Calculated properties

| Crystal | Space group | System | Theory | Result |
|---|---|---|---|---|
| GdYIn2Al4 | P4/mmm, tetragonal | - | r2SCAN meta-GGA | DOS within ~0.2 eV of E_F 0.379 states/eV per atom; spin polarisation in the vicinity of the Fermi level -10.02 %; Voigt–Reuss–Hill shear modulus 56.97 GPa; Hill Young's modulus E_H 135.0 GPa; elastic constant C11 145.3 GPa; elastic constant C12 38.06 GPa |
| Mg3IrO6 | R-3, rhombohedral | (0001) in-plane biaxial strain of +2%, no out-of-plane cell relaxation | DFT (PBEsol) | DOS within ~0.4 eV of E_F 0.630 states/eV per atom; strain energy E_s 8.171 meV atom⁻¹; half-trace of the in-plane stress tensor (compression negative) 6.191 GPa |